According to RPBE ΔSCF on r2SCAN+rVV10 geometries, a surface Mo atom (bonded to 10 Mo, and to 2 Cl of the adsorbate; 0.1 Å above the adsorbate-free surface's top heavy atom) beside the adsorbed product of the step MoCl4* → MoCl3* + Cl* (earlier: MoCl5 dissociates at its bond to Cl) on adsorbate-free Mo (110) facet (0.89 nm⁻² coverage) (remark: its lab check passed, but had no case like this; the product may have lower forms) has a core-level Mo 3d5/2 binding energy (from the Fermi level, calibrated to one measured line) of 227.83 eV and a core-level Mo 3d5/2 binding-energy shift (relative to the substrate's own line) of -0.06 eV.